With TPSS, we obtain for Cd5ZnS3Se3 (P3m1) (-1.5% biaxial strain in the (10-10) plane) a hole conductivity effective mass (directional harmonic mean) of 0.299 m₀. With TASK, we obtain for trigonal CoZnKH6 (P312) (pressurized to 5 GPa) a hole conductivity effective mass (directional harmonic mean) of 2.438 m₀. With r2SCAN meta-GGA, we obtain for orthorhombic PaRbF6 (Cmme) (pressurized to 7.5 GPa) (remark: doubtful) a hole conductivity effective mass (directional harmonic mean) of 5.444 m₀. With HSE06+D3(BJ), we obtain for monoclinic C6H9N3S2 (P21) (+3% (001) biaxial strain) (remark: doubtful) a hole conductivity effective mass (directional harmonic mean) of 3.363 m₀. Calculations on tetragonal Zr2CaSrO6 (I-42m) with r2SCAN meta-GGA yield a hole conductivity effective mass (directional harmonic mean) of 1.068 m₀. Calculations on monoclinic C2H6Zn (P21/c) (pressurized to 8 GPa) with rVV10 yield a hole conductivity effective mass (directional harmonic mean) of 1.389 m₀. Calculations on tetragonal Bi2ScO4Cl (P4/mmm) with DFT (PBEsol) yield a hole conductivity effective mass (directional harmonic mean) of 0.843 m₀, a Hill-averaged shear modulus G_H of 43.21 GPa, a Hill Young's modulus E_H of 110.4 GPa, a single-crystal elastic constant C11 of 185.1 GPa and a single-crystal elastic constant C12 of 110.4 GPa. Calculations on orthorhombic BTO (shear strain of +4.5% between the [010] and [100] directions) with revTPSS (remark: doubtful) yield a hole conductivity effective mass (directional harmonic mean) of 0.570 m₀, an E_strain of 9.931 meV per atom and a shearing stress of 5.572 GPa. Calculations on MgZn2SSe2 (Cmc21) with r2SCAN meta-GGA yield a hole conductivity effective mass (directional harmonic mean) of 0.465 m₀. With DFT (PBEsol), we obtain for tetragonal AlGa4As5 (I-4) (+0.5% (001) biaxial strain) a hole conductivity effective mass (directional harmonic mean) of 0.102 m₀, an E_strain of 0.345 meV per atom and an average in-plane normal stress (+ tensile, − compressive) of 0.532 GPa. Calculations on rhombohedral AgCaTeI (R-3m) with rMS-RPBEl yield a hole conductivity effective mass (directional harmonic mean) of 0.549 m₀. Calculations on cubic strontium nitride fluoride (Fd-3m) with OFR2 (remark: doubtful) yield a hole conductivity effective mass (directional harmonic mean) of 4.924 m₀. With AM05, we obtain for orthorhombic CdCaBaP2 (Cmc21) (in the unit cell of BaCaZnP2) a hole conductivity effective mass (directional harmonic mean) of 0.320 m₀. With DFT (PBEsol), we obtain for Cd5Hg3S8 (P3m1) (-1.6% biaxial strain in the (11-20) plane) (remark: doubtful: the gap is so narrow that the bands may be inverted) a hole conductivity effective mass (directional harmonic mean) of 0.155 m₀. With GFN1-xTB (tight binding), we obtain for 8H-silicon carbide (-0.8% (11-20) biaxial strain) a hole conductivity effective mass (directional harmonic mean) of 0.919 m₀, an E_strain of 2.061 meV per atom and an average in-plane normal stress (+ tensile, − compressive) of -3.686 GPa. Experiment gives unstrained SiC (6H, P63mc) a hole mass of 1 m_e (single overall value). With r2SCAN meta-GGA, we obtain for orthorhombic Al2InScN4 (Cmmm) (remark: doubtful) a hole conductivity effective mass (directional harmonic mean) of 0.517 m₀. Calculations on orthorhombic SiCl3At (Pmn21) (in the unit cell of SiBr3At) with mTASK (remark: doubtful) yield a hole conductivity effective mass (directional harmonic mean) of 5.973 m₀. With r2SCAN+D3(BJ), we obtain for trigonal W2Mo2S7Te (P3m1) a hole conductivity effective mass (directional harmonic mean) of 1.155 m₀. Calculations on orthorhombic CI2Se4 (Pna21) (pressurized to 2 GPa) with r2SCAN+D3(BJ) yield a hole conductivity effective mass (directional harmonic mean) of 1.623 m₀. Calculations on orthorhombic FeLu3O6 (Cmc21) with DFT (PBEsol) yield a hole conductivity effective mass (directional harmonic mean) of 2.058 m₀, a maximum site-projected spin moment of 3.770 Bohr magnetons and a median of the energy distribution of optical transitions of 7.773 eV. With MS2, we obtain for NaLiB2C2 (P-6m2) (+3% uniaxial strain along [0001], other dimensions held) a hole conductivity effective mass (directional harmonic mean) of 0.626 m₀. Calculations on orthorhombic iodine pentafluoride (Cmc21) with DFT-LDA (remark: doubtful) yield a hole conductivity effective mass (directional harmonic mean) of 2.005 m₀. With r2SCAN meta-GGA, we obtain for Na2I3BrF2 (I4mm) a hole conductivity effective mass (directional harmonic mean) of 0.993 m₀, a single-crystal elastic constant C11 of 23.34 GPa, a single-crystal elastic constant C12 of 23.49 GPa, a single-crystal elastic constant C13 of 6.37 GPa and a single-crystal elastic constant C33 of 34.95 GPa. With mBJ, we obtain for rhombohedral Zn5S3Se2 (R3m) (-0.75% strain applied along the [0001] axis) a hole conductivity effective mass (directional harmonic mean) of 0.564 m₀. Calculations on Mg2SnGeP4 (I-4) with DFT (PBEsol) yield a hole conductivity effective mass (directional harmonic mean) of 0.292 m₀, a Hill-averaged shear modulus G_H of 28.16 GPa, a Hill Young's modulus E_H of 73.78 GPa, a single-crystal elastic constant C11 of 93.54 GPa and a single-crystal elastic constant C12 of 50.10 GPa. Calculations on trigonal Hg2Cd2SSe3 (P3m1) with MVS yield a hole conductivity effective mass (directional harmonic mean) of 0.322 m₀. With r2SCAN meta-GGA, we obtain for MgZn7O8 (Cm) a hole conductivity effective mass (directional harmonic mean) of 0.681 m₀. Calculations on wurtzite aluminum arsenide with rSCAN yield a hole conductivity effective mass (directional harmonic mean) of 0.332 m₀. Calculations on tetragonal Al2Ba2O5 (P4/mmm) (pressurized to 5 GPa) with DFT (PBEsol) (remark: doubtful) yield a hole conductivity effective mass (directional harmonic mean) of 0.945 m₀. Calculations on triclinic C7H9NO2S (P1) (pressurized to 2 GPa) with rVV10 (remark: doubtful: the cell isn't fully relaxed) yield a hole conductivity effective mass (directional harmonic mean) of 2.484 m₀. With MS2, we obtain for trigonal MgSr2Se3 (P-3m1) a hole conductivity effective mass (directional harmonic mean) of 0.458 m₀. With WC, we obtain for tetragonal HgCdMg2Te4 (I-4) (+1.5% (001) biaxial strain) a hole conductivity effective mass (directional harmonic mean) of 0.257 m₀.